With DFT (r2SCAN), we obtain for LaOS (Cmce) (at 300 K) a lattice thermal conductivity of 5.8 W m-1 K-1, a monoisotopic lattice thermal conductivity of 5.8 W m-1 K-1, a lattice contribution to the thermal conductivity with 100 nm grains of 3.9 W m-1 K-1, a lattice contribution to the thermal diffusivity of 3.1 mm²/s, a constant-volume heat capacity of 1.86 MJ/(m³ K) and an anharmonic phonon line width in % of frequency (heat-capacity-weighted average) of 2.1.
With r²SCAN+U and HSE06, we obtain for Mn3Fe2Ge3O12 (Ia-3d) a low-frequency dielectric constant of 19.4.